DFT results

hybrid DFT (HSE06) predicts that the H_{i}–P_{C} pair in 4H-SiC (in its lowest form at each charge) (remark: the pair may not be bound; not checked against measurements) has a charge-state +2 relaxation volume, Fermi level pinned to the valence band edge of 14.4 Å³, an Ω_rel for q = +2 with EF at the conduction-band minimum of 15.1 Å³, a dΔE_f/dε for (001) in-plane biaxial strain (positive in tension), q = +2, εF = 0 at the VBM of -414 meV/%, a strain derivative of the defect formation energy for uniaxial stress along [100] (tensile strain positive), charge state +2, EF at the VBM, minimum over defect orientations of -177 meV/% and a maximum strain derivative of the defect formation energy over orientations, uniaxial tension along [100], charge state +2, Fermi level at the VBM of -154 meV/%.